Computed values

## Fr3YbF6 (R-3m, no. 166)
r²SCAN shifted to the HSE06 gap results
direct optical absorption onset E_onset at 1 μm⁻¹: 8.82 eV
calculated absorption onset relative to the band gap: 2.21 eV
direct optical absorption onset E_onset at 10 μm⁻¹: 12.50 eV
direct absorption coefficient at 589 nm: 0.00 per μm
ideal PCE at 0.5 μm absorber thickness (direct transitions only): 0.0 %

## Sr5InGa2 (I4/mcm, no. 140)
DFT (r2SCAN) results
cell volume per atom: 36.8 A^3/atom